Hf3Se2 (space group I4/mmm) / r2SCAN+D3(BJ) / wavenumber of the lowest-lying optical phonon at the Brillouin zone centre (negative if imaginary) 73.57 cm^-1
KCsSe (space group P42/mmc) / GGA-PBEsol / wavenumber of the lowest-lying optical phonon at the Brillouin zone centre (negative if imaginary) 48.23 cm^-1 / one-third of the trace of the high-frequency dielectric tensor 3.569 / polarization-averaged long-wavelength refractive index 1.889
ZnMgK2STe2 (space group Cm) / GGA-PBEsol / wavenumber of the lowest-lying optical phonon at the Brillouin zone centre (negative if imaginary) 57.30 cm^-1 / one-third of the trace of the high-frequency dielectric tensor 5.204 / polarization-averaged long-wavelength refractive index 2.281
CdHg4S4Se (space group R3m) / PET-MAD-S 1.6 (machine-learned potential) / wavenumber of the lowest-lying optical phonon at the Brillouin zone centre (negative if imaginary) 17.71 cm^-1
silicon carbide (SiC) (space group Imm2) / GFN1-xTB (tight binding) / wavenumber of the lowest-lying optical phonon at the Brillouin zone centre (negative if imaginary) 251.6 cm^-1
Ag2Te2Se (space group C2/m), +1.2% [100]/[010] shear strain / r²SCAN / wavenumber of the lowest-lying optical phonon at the Brillouin zone centre (negative if imaginary) 42.21 cm^-1
SnCd2ZnO4 (space group Imma) / GGA-PBEsol / wavenumber of the lowest-lying optical phonon at the Brillouin zone centre (negative if imaginary) -102.8 cm^-1
yttrium arsenate (YAsO4) (space group I41/a), lattice parameters set to ScAsO4 values / r²SCAN / wavenumber of the lowest-lying optical phonon at the Brillouin zone centre (negative if imaginary) 163.9 cm^-1
Sr2SSe (space group R3m) / GGA-PBEsol / wavenumber of the lowest-lying optical phonon at the Brillouin zone centre (negative if imaginary) 94.79 cm^-1 / directionally averaged lattice thermal conductivity κL at 300 K 4.636 W m⁻¹ K⁻¹ / in-plane (⊥ c) lattice thermal conductivity at 300 K 4.855 W m⁻¹ K⁻¹ / κL,c(300 K) 4.199 W m⁻¹ K⁻¹ / direction-averaged lattice contribution to the thermal conductivity at 300 K with every element isotopically pure 4.715 W m⁻¹ K⁻¹
Ga3CuAs2Te2 (space group P-4m2) / SevenNet-l3i5 (machine-learned potential) / wavenumber of the lowest-lying optical phonon at the Brillouin zone centre (negative if imaginary) 48.91 cm^-1
CuPdV2 (space group P4/mmm) / GGA-PBEsol / wavenumber of the lowest-lying optical phonon at the Brillouin zone centre (negative if imaginary) 115.8 cm^-1 / basal-plane resistivity due to electron-phonon scattering at 300 K 21.13 uOhm cm / c-axis resistivity due to electron-phonon scattering at 300 K 31.37 uOhm cm / EPC constant λ 0.516 / electron mean free path at 300 K 3.829 nm
TiMoN (space group P4/mmm) / PET-OMat-S (machine-learned potential) / wavenumber of the lowest-lying optical phonon at the Brillouin zone centre (negative if imaginary) 214.4 cm^-1
RuV2 (space group P-3m1) / MACE-MPA-0 (machine-learned potential) / wavenumber of the lowest-lying optical phonon at the Brillouin zone centre (negative if imaginary) 173.5 cm^-1
tetragonal SrTiO3 (space group I4/mcm) / PET-MAD-S 1.6 (machine-learned potential) / wavenumber of the lowest-lying optical phonon at the Brillouin zone centre (negative if imaginary) -78.17 cm^-1
PbLiSb (space group F-43m) / HSE / wavenumber of the lowest-lying optical phonon at the Brillouin zone centre (negative if imaginary) 102.8 cm^-1
EuAgSeF (space group P4/nmm) / PET-OMat-S (machine-learned potential) / wavenumber of the lowest-lying optical phonon at the Brillouin zone centre (negative if imaginary) 35.84 cm^-1
Nb2ScLuO8 (space group Cm), lattice parameters set to LuAlNb2O8 values / HSE / wavenumber of the lowest-lying optical phonon at the Brillouin zone centre (negative if imaginary) 72.81 cm^-1
BaAs2Bi (space group C2/m) / LDA / wavenumber of the lowest-lying optical phonon at the Brillouin zone centre (negative if imaginary) 26.35 cm^-1
In3AlAs2Sb2 (space group Pmm2), +3% uniaxial strain along [010] / PET-OMAD-S (machine-learned potential) / wavenumber of the lowest-lying optical phonon at the Brillouin zone centre (negative if imaginary) 37.18 cm^-1
InScZnSSe3 (space group P1) / GGA-PBEsol / wavenumber of the lowest-lying optical phonon at the Brillouin zone centre (negative if imaginary) 60.42 cm^-1 / one-third of the trace of the high-frequency dielectric tensor 7.014 / polarization-averaged long-wavelength refractive index 2.648
Mo2TiTa (space group C2/m) / EAM (force field) / wavenumber of the lowest-lying optical phonon at the Brillouin zone centre (negative if imaginary) 92.53 cm^-1
Al2Hf2O7 (space group C2/m) / GGA-PBEsol / wavenumber of the lowest-lying optical phonon at the Brillouin zone centre (negative if imaginary) -107.9 cm^-1 / one-third of the trace of the high-frequency dielectric tensor 3.920 / polarization-averaged long-wavelength refractive index 1.980
AlAu2Cd (space group P4/mmm) / MACE-MPA-0 (machine-learned potential) (remark: doubtful: it relaxed to a cell whose proportions differ from the given one's by over 8%) / wavenumber of the lowest-lying optical phonon at the Brillouin zone centre (negative if imaginary) -28.68 cm^-1
ε-InAu3, (001) biaxial strain, ε = +0.75% / MACE-MPA-0 (machine-learned potential) / wavenumber of the lowest-lying optical phonon at the Brillouin zone centre (negative if imaginary) 31.07 cm^-1